DFT results

Formula; Space group; Case; Functional; Result
Ta4Nb3C7; R-3m; -; PBEsol; formation energy -0.67 eV/atom
Sc2S; P63mc, No. 186; point defect Se_S, 1 out of 8; PBEsol; N(E) within ~0.4 eV of E_F 0.939 states/eV per atom
La2ScPd4Si3; P-4m2, No. 115; -; r2SCAN; N(E) within ~0.4 eV of E_F 0.603 states/eV per atom
La2PtCuGe4; Amm2, No. 38; -; HSE06; N(E) within ~0.2 eV of E_F 0.266 states/eV per atom
LiMoOsAl; F-43m, No. 216; -; r2SCAN+SOC; N(E) within ~0.4 eV of E_F 0.187 states/eV per atom
YBiV2O8; I-4m2, No. 119; point defect H_O (site 2 of 2), x_H = 4.17%; vdW-DF2; theoretical electronic gap between occupied and empty levels 0.479 eV
Sc2Au4ZnGa (10-10); R-3m, No. 166; 5.3-Å-thick slab; r2SCAN; N(E) within ~0.2 eV of E_F 0.568 states/eV per atom
SrIr4In6; I-42m; -; PET-OMat-S (machine-learned potential); "stiffness matrix element C44 31.02 GPa; VRH Poisson's ratio 0.360; longitudinal wave speed c_L in a polycrystal 3.633 km/s; polycrystalline shear wave velocity 1.698 km/s; Debye temperature derived from elastic moduli 200.9 K"